Simulation summary

Calculations on BiSnCuAu(112̄0) surface [P3m1] (6.7 Å thick film) with r²SCAN (remark: doubtful: it includes the strain energy of another functional's geometry) yield a surface energy per unit area of 0.66 J m-2.
With MACE-MPA-0+D3(BJ) (machine-learned potential), we obtain for chalcopyrite silver indium sulfide(110) surface (6.2 Å thick film) a surface energy per unit area of 0.58 J m-2.
Calculations on lithium metagermanate(100) surface [Cmc2₁] (9.6 Å thick film) with WC (remark: doubtful: it includes the strain energy of another functional's geometry) yield a surface energy per unit area of 0.69 J m-2.
Calculations on the (010) surface of Al2InGaTe3Se [Immm] (14.6 Å film) with PET-OMat-S (machine-learned potential) yield a surface energy per unit area of 0.14 J m-2.